Calculated properties

- Rh(CH2CHCH2)(CO)2* → Rh(CH2CHCH)(CO)2* + H* elementary reaction on Si-terminated MnP-type RhSi ((011) facet, axes b < a < c) with an I precoverage of 7.6 per nm², surface cell area 1.58 nm²: r2SCAN+rVV10//rev-vdW-DF2 (remark: the same calculation in rev-vdW-DF2 missed its lab check on clean surfaces' barriers; an adsorbed state may be short-lived; the layer rearranges into a higher form than its reference, and a lower one may exist; only an estimate, as no saddle converged) E_a from the adsorbed reactant 3.08 eV
- the reaction Si3H8* → SiH3SiH2SiH2* + H* on Co/Si-terminated CoSi(100) precovered with 3.4 CO per nm², 1.17 nm² cell: rev-vdW-DF2 (remark: this method missed its lab check on clean surfaces' barriers; it may split as it lands) E_a from the adsorbed reactant 0.17 eV
- the reaction CH3OH* → CH3* + OH* on Mo(321) precovered with 7.2 Cl per nm², 1.11 nm² cell: r2SCAN+rVV10//rev-vdW-DF2 (remark: the same calculation in rev-vdW-DF2 missed its lab check on clean surfaces' barriers) E_a from the adsorbed reactant 0.94 eV, E_a,rev (from separately adsorbed products) 2.65 eV, transition-state energy relative to that on the clean surface, both referenced to the gas phase 0.23 eV
- reaction Al(N(CH3)2)(Me-amd)* → Al(N(CH3)2)* + Me-amd* on Al-terminated Ni2Al3(10-11), Me-amd: N,N'-dimethylacetamidinate: optB88-vdW//rev-vdW-DF2 (remark: the same calculation in rev-vdW-DF2 missed its lab check) E_a from the adsorbed reactant 0.79 eV
- fragmentation of surface-bound CoH(PF3)4 into CoH(PF3)3 and PF3 adsorbates on Si-terminated CoSi2(111) after preadsorption of 4.7 × 10¹⁴ I atoms/cm², surface cell area 1.49 nm²: optB88-vdW//rev-vdW-DF2 (remark: the same calculation in rev-vdW-DF2 missed its lab check on clean surfaces' barriers; only an estimate, as no saddle converged) E_a from the adsorbed reactant 1.84 eV, TS energy vs. gas-phase reactant 1.15 eV, transition-state energy relative to that on the clean surface, both referenced to the gas phase 0.35 eV
- Ni(CH3N(CH2)CH2CH(CH3)O)* → Ni* + CH3N(CH2)CH2CH(CH3)O* on Ni(111): r2SCAN+rVV10//rev-vdW-DF2 (remark: the same calculation in rev-vdW-DF2 missed its lab check; DFT didn't follow the whole path) E_a from the adsorbed reactant 0.56 eV
- loss of one H atom from adsorbed CH2CHCC to the Si/Ti-terminated Ti5Si3(0001) surface, leaving CHCHCC* and H*: rev-vdW-DF2 (remark: this method missed its lab check; the program warned about an electronic state) E_a from the adsorbed reactant 1.06 eV
- reaction ScCp3* → Sc(cyclo[CCHCHCHCH])Cp2* + H* on Al/Sc-terminated Al3Sc(111) precovered with 6.9 CH3 per nm², surface cell area 2.03 nm²: rev-vdW-DF2 (remark: this method missed its lab check on clean surfaces' barriers; the surface itself rearranges; the layer rearranges into a higher form than its reference, and a lower one may exist) E_a from the adsorbed reactant 1.27 eV, TS energy vs. gas-phase reactant 0.67 eV
- reaction Al(CH3)2Cl* → Al(CH3)2* + Cl* on Al-terminated RuAl(100) precovered with 1.9 chd per nm², 1.61 nm² cell, chd: 1,3-cyclohexadiene: r2SCAN+rVV10//rev-vdW-DF2 (remark: the same calculation in rev-vdW-DF2 missed its lab check on clean surfaces' barriers) E_a from the adsorbed reactant 0.69 eV, TS energy vs. gas-phase reactant -1.34 eV
- reaction cyclo[CH2CH2CH2CHCH]* → cyclo[CH2CH2CHCHCH]* + H* on Mo/N-terminated β-Mo2N(001): optB88-vdW//rev-vdW-DF2 (remark: the same calculation in rev-vdW-DF2 missed its lab check) E_a from the adsorbed reactant 0.42 eV, TS energy vs. gas-phase reactant -1.23 eV
- the reaction Me-amd* → CH3CNCH3* + CH3N* on Al-terminated NiAl(100), Me-amd: N,N'-dimethylacetamidinate: optB88-vdW//rev-vdW-DF2 (remark: the same calculation in rev-vdW-DF2 missed its lab check) E_a from the adsorbed reactant 0.26 eV
- breakdown of CHCHCCHCHC already adsorbed on platinum (111) into CHCCHCHC* and CH*: optB88-vdW//rev-vdW-DF2 (remark: the same calculation in rev-vdW-DF2 missed its lab check) E_a from the adsorbed reactant 1.14 eV
- CH3CH(CH3)OH* dissociation to CH3CH(CH2)OH* + H* on CH2CHCHCH2/Ru(0001) with 2.0 CH2CHCHCH2 species/nm², surface cell area 1.02 nm²: RPBE//rev-vdW-DF2 (remark: the reactant is unbound in this method, so this means little) E_a from the adsorbed reactant 1.06 eV
- Si2Cl6* → SiCl2SiCl3* + Cl* over Si-terminated TaSi2(10-12) in the presence of 2.6 N(CH3)2 per nm², surface cell area 1.53 nm²: optB88-vdW//rev-vdW-DF2 (remark: the same calculation in rev-vdW-DF2 missed its lab check on clean surfaces' barriers) E_a from the adsorbed reactant 1.15 eV, TS energy vs. gas-phase reactant 0.22 eV, transition-state energy relative to that on the clean surface, both referenced to the gas phase 0.53 eV
- the reaction Al(Cp)* → Al* + (Cp)* on Al/Cu-terminated θ-CuAl2(101): optB88-vdW//rev-vdW-DF2 (remark: the same calculation in rev-vdW-DF2 missed its lab check) E_a from the adsorbed reactant 0.50 eV, TS energy vs. gas-phase reactant -1.07 eV
- the reaction cyclo[C(CH2CH3)(SiI3)CHCHCHCH]* → (EtCp)* + SiI3* on Ni/Si-terminated NiSi(010) (axes b < a < c): RPBE//rev-vdW-DF2 (remark: the surface itself rearranges; may include a sideways shift of the top layer, which this method favours) E_a from the adsorbed reactant 0.29 eV